Computed values

compound; method; remark; reaction energy with each species adsorbed separately [eV]
the reaction CF3C(O)CHC(CF2)OH* → CF2C(O)CHC(CF3)O* + H* on Al/Cu-terminated η2-CuAl(001) (axes b < c < a); optB88-vdW//rev-vdW-DF2; not checked against measurements; -0.88
the reaction SiClCH2CHCH2* → SiCH2CHCH2* + Cl* on Ni/Si-terminated NiSi(010) (axes b < a < c); r2SCAN+rVV10//rev-vdW-DF2; not checked against measurements; 0.01